reaction Rh(cod)(Cp)* → Rh(Cp)* + cod* on Rh(211) precovered with 7.9 O per nm², 1.78 nm² cell, cod: 1,5-cyclooctadiene by optB88-vdW//rev-vdW-DF2 (remark: the same calculation in rev-vdW-DF2 missed its lab check on clean surfaces' barriers; the surface itself rearranges; the layer rearranges into a higher form than its reference, and a lower one may exist; an adsorbate's ring lies on the surface, and has nearly left its metal; DFT didn't follow the whole path) => activation barrier from the adsorbed reactant 0.67 eV
Si₂Cl₆ decomposition (Si₂Cl₆* → 2 SiCl₃*) on Si-terminated tetragonal MoSi₂(112) predosed with 12.1 F per nm², slab cell with a surface area of 1.24 nm² by RPBE//rev-vdW-DF2 (remark: the surface itself rearranges; may include a further rebuilding of the surface; only an estimate, as no saddle converged; the reactant is unbound in this method, so this means little) => activation barrier from the adsorbed reactant 2.40 eV
*HCHO → *CH₂ + *O on PF₃*-precovered Mo(110), 3.6 PF₃* nm⁻², slab cell with a surface area of 1.12 nm² by optB88-vdW//rev-vdW-DF2 (remark: the same calculation in rev-vdW-DF2 missed its lab check on clean surfaces' barriers) => activation barrier from the adsorbed reactant 0.43 eV, reverse activation barrier from the separately adsorbed products 1.99 eV, energy of the transition state less that on the clean surface, both relative to the gas -0.05 eV
dissociation of adsorbed Ni(CH₂CHCH₂)₂ into Ni(CH₂CHCH₂)(CH₂CHCH)* and H* on Al-terminated Ni₂Al₃(10-11) by r²SCAN+rVV10//rev-vdW-DF2 (remark: the same calculation in rev-vdW-DF2 missed its lab check) => activation barrier from the adsorbed reactant 0.82 eV, energy of the transition state relative to the gas-phase reactant -2.63 eV
Ti(C₆H₆)₂* splitting into Ti(C₆H₆)* and C₆H₆* on the (111) facet of C54-TiSi₂, Si-terminated, with 8.8 Si per nm² preadsorbed, slab cell with a surface area of 1.82 nm² by RPBE//rev-vdW-DF2 (remark: the search may have missed a lower arrangement of the layer; DFT didn't follow the whole path) => activation barrier from the adsorbed reactant 0.37 eV, energy of the transition state relative to the gas-phase reactant -0.16 eV
bond cleavage in (CH₃)₂NNH₂* to yield CH₃N(CH₂)NH₂* and H* on Ru(0001) with an acetylacetonate adlayer of 2.5 ligands nm⁻², 1.59 nm² cell, acac: acetylacetonate by rev-vdW-DF2 (remark: this method missed its lab check on clean surfaces' barriers) => activation barrier from the adsorbed reactant 0.41 eV
dissociation of adsorbed CH₂OH into adsorbed CH₂ and OH on the (101) surface of θ-CuAl₂, Al/Cu-terminated by RPBE//rev-vdW-DF2 => activation barrier from the adsorbed reactant 0.59 eV
the reaction NiO(iPr-dad)* → NiO* + iPr-dad* on Ni(111), iPr-dad: 1,4-diisopropyl-1,4-diazabutadiene by optB88-vdW//rev-vdW-DF2 (remark: the same calculation in rev-vdW-DF2 missed its lab check) => activation barrier from the adsorbed reactant 1.22 eV
surface step CH₃N(CH)CH₃* → N(CH₃)₂* + CH* on Al-terminated ZrAl₃(110) with the D0₂₃ structure by optB88-vdW//rev-vdW-DF2 (remark: the same calculation in rev-vdW-DF2 missed its lab check) => activation barrier from the adsorbed reactant 0.68 eV
decomposition of surface-bound CHCHCHC to surface-bound CCHCHC and hydrogen adatom on Pt(111) by optB88-vdW//rev-vdW-DF2 (remark: the same calculation in rev-vdW-DF2 missed its lab check) => activation barrier from the adsorbed reactant 0.71 eV
bond cleavage in SiH₄* to yield SiH₃* and H* on Ir(111) with an acetylacetonate adlayer of 1.9 ligands nm⁻², 1.61 nm² cell, acac: acetylacetonate by optB88-vdW//rev-vdW-DF2 (remark: the same calculation in rev-vdW-DF2 missed its lab check on clean surfaces' barriers; an adsorbed state may be short-lived; it may split as it lands; the path may rise further; only an estimate, as no saddle converged) => activation barrier from the adsorbed reactant 0.16 eV
cod release from surface-bound CuO(cod) on Cu(111), with both fragments remaining adsorbed, cod: 1,5-cyclooctadiene by RPBE//rev-vdW-DF2 (remark: the saddle has no imaginary mode on a rigid slab) => activation barrier from the adsorbed reactant 1.18 eV
cleavage of Si₂Cl₆* into SiCl₂SiCl₃* + Cl* on a CoSi₂(111) slab terminated by Si and pre-covered by 5.4 CH₂CHCH₂ per nm², slab cell with a surface area of 1.12 nm² by RPBE//rev-vdW-DF2 (remark: the surface itself rearranges; the barrier may be too high, as the path starts above the reactants' lowest state; the layer rearranges into a higher form than its reference, and a lower one may exist; the barrier may be too low, as DFT didn't follow the whole path; the reactant is unbound in this method, so this means little) => activation barrier from the adsorbed reactant 1.65 eV
the reaction AlHF* → AlF* + H* on Al/Ru-terminated RuAl(110) by rev-vdW-DF2 (remark: this method missed its lab check; the top lies below the separated reactants or products) => activation barrier from the adsorbed reactant 0.03 eV
reaction Ta(NH3)Cp2* → TaCp2* + NH3* on N-terminated ε-TaN(10-11) by RPBE//rev-vdW-DF2 => activation barrier from the adsorbed reactant 0.33 eV
reaction Al(Me-amd)I* → Al(Me-amd)* + I* on Al/Cu-terminated η2-CuAl(001) (axes b < c < a), Me-amd: N,N'-dimethylacetamidinate by r²SCAN+rVV10//rev-vdW-DF2 (remark: the same calculation in rev-vdW-DF2 missed its lab check; the saddle has no imaginary mode on a rigid slab; the top lies below the separated reactants or products) => activation barrier from the adsorbed reactant 0.80 eV
reaction Co(acac)2* → Co(CH3C(O)CHC(CH2)O)(acac)* + H* on Co/Si-terminated CoSi(100) precovered with 3.8 I per nm², 1.56 nm² cell, acac: acetylacetonate by RPBE//rev-vdW-DF2 (remark: a pose with a barely broken bond is lower; an adsorbed state may be short-lived; the barrier may be too high, as the path starts above the reactants' lowest state; the search may have missed a lower arrangement of the layer; the reactant is unbound in this method, so this means little) => activation barrier from the adsorbed reactant 2.15 eV
HCHO(ads) → CH₂(ads) + O(ads) on HfN(100) with mixed Hf/N termination by rev-vdW-DF2 (remark: this method missed its lab check) => activation barrier from the adsorbed reactant 0.99 eV, energy of the transition state relative to the gas-phase reactant -1.37 eV
reaction Ni(CH2CHCH2)(Cp)* → Ni(CH2CHCH)(Cp)* + H* on Si-terminated NiSi2(111) precovered with 15.6 Ni per nm², slab cell with a surface area of 1.15 nm² by optB88-vdW//rev-vdW-DF2 (remark: the same calculation in rev-vdW-DF2 missed its lab check on clean surfaces' barriers) => activation barrier from the adsorbed reactant 1.15 eV, energy of the transition state relative to the gas-phase reactant -1.15 eV
the reaction TiCpCl3* → TiCl3* + (Cp)* on Al-terminated Al3Ti(110) precovered with 17.1 H per nm², 1.4 nm² cell by r²SCAN+rVV10//rev-vdW-DF2 (remark: the same calculation in rev-vdW-DF2 missed its lab check on clean surfaces' barriers; the layer rearranges into a higher form than its reference, and a lower one may exist; the search may have missed a lower arrangement of the layer; the path may rise further; only an estimate, as no saddle converged) => activation barrier from the adsorbed reactant 1.40 eV
Al(CH₃)₂Cl* dissociation to Al(CH₃)Cl* and CH₃* on Al–Sc-terminated Al₃Sc(111) with an adlayer of 16.4 Al atoms nm⁻², slab cell with a surface area of 1.16 nm² by RPBE//rev-vdW-DF2 (remark: the surface itself rearranges; an adsorbed state may be short-lived; the saddle has no imaginary mode on a rigid slab) => activation barrier from the adsorbed reactant 0.47 eV
dissociation of adsorbed SiH₂I₂ into SiHI₂* and H* on Si-terminated WSi₂(112) (tetragonal phase) bearing 9.6 CO per nm², slab cell with a surface area of 1.24 nm² by rev-vdW-DF2 (remark: this method missed its lab check on clean surfaces' barriers; the surface itself rearranges; the layer rearranges into a lower form than its reference; an adsorbed state may be short-lived; the layer has a lower arrangement that the search missed; counts from the reactant's rearranged layer; the search may have missed a lower arrangement of the layer; may include a further rebuilding of the surface; the layer is metastable; only an estimate, as no saddle converged; the top lies below the separated reactants or products) => activation barrier from the adsorbed reactant 1.45 eV
the reaction TiO* → Ti* + O* on N/Ti-terminated TiN(100) by RPBE//rev-vdW-DF2 => activation barrier from the adsorbed reactant 2.17 eV
loss of one Cl from adsorbed SiCl₃OC(CH₃)(CHC(CH₃)(O)) to adsorbed SiCl₂OC(CH₃)(CHC(CH₃)(O)) plus adsorbed Cl on Ni/Si-terminated NiSi(010) in the b < a < c setting by optB88-vdW//rev-vdW-DF2 (remark: the same calculation in rev-vdW-DF2 missed its lab check; a lower, chelated state may have been missed) => activation barrier from the adsorbed reactant 0.68 eV